Calculated properties

ordered Hf0.5Ti0.5SSe (P2/m, monoclinic), 2D form, layer count 3; r2SCAN+D3(BJ); cleavage energy 0.4 J/m²
In3P2Sb (010) surface (Imm2, orthorhombic), 6.4-Å-thick slab; DFT-HSE06; theoretical band gap 0.7 eV